Calculated properties

Task: estimate the r2SCAN meta-GGA result for a Ga atom (neighbours O at 1.85, 1.92, 1.93, 1.95 and 1.97 Å; nearest metal Ga at 2.84 Å; 5.08 Å from the defect) at an O vacancy (charge +1; the missing O was bonded to 4 Ga; nearest metals Ga at 1.8 Å, Ga at 2.2 Å, Ga at 2.2 Å, Ga at 2.3 Å and Ga at 3.4 Å) in amorphous Ga2O3 (remark: a learned potential made the glass; this form is never the stable one in HSE06).
Answer: local s spin magnetization inside the PAW sphere 0.003 electrons, α minus β p-electron population in the atom's PAW sphere 0.003 electrons and d-orbital spin population in the atom's PAW sphere 0.001 electrons

Q: What does r2SCAN meta-GGA give for a Zn atom (neighbours O at 1.96, 1.96, 2.08 and 2.20 Å; H at 1.75 Å; nearest metal Ga at 2.84 Å; 1.75 Å from the defect) at an O vacancy holding two H (charge +1; as two H on metals; the missing O was bonded to 1 Ga and 2 Zn; nearest metals Zn at 1.7 Å, Zn at 2.6 Å, Ga at 3.5 Å, Zn at 3.5 Å and Zn at 3.5 Å) in amorphous InGaZnO4 (remark: a learned potential made the glass; this form is never the stable one in HSE06)?
A: The local s spin magnetization inside the PAW sphere is 0.008 electrons, the α minus β p-electron population in the atom's PAW sphere is 0.024 electrons and the d-orbital spin population in the atom's PAW sphere is 0.041 electrons.